Calculated properties

| Compound | Symmetry | System | Theory | Remark | Calculated smallest direct gap from G₀W₀, neglecting the electron–hole interaction [eV] |
|---|---|---|---|---|---|
| Na3NdBr6 | R-3 | gap: G0W0 | G0W0 from r2SCAN | 4f levels left out | 7.43 |
| orthorhombic ZnSnN2 | Pna21 | - | G0W0 from r2SCAN | - | 1.35 |
| Si2(CN2)N2 | Aea2 | - | G0W0 from r2SCAN | - | 7.16 |
| NdBiAl2O6 | Imm2 | - | G0W0 from r2SCAN | 4f levels left out | 4.98 |
| β-Al2TiO5 | Cmcm | - | G0W0 from r2SCAN | - | 5.96 |
| Si2ON2 | Cmc21 | - | G0W0 from r2SCAN | - | 7.71 |
| Na2TiTeO6 | R3 | - | G0W0 from r2SCAN | - | 5.45 |
| beta-KSiH3 | - | - | G0W0 from r2SCAN | - | 4.22 |
| Sc4In2O9 | P-3c1 | - | G0W0 from r2SCAN | - | 5.89 |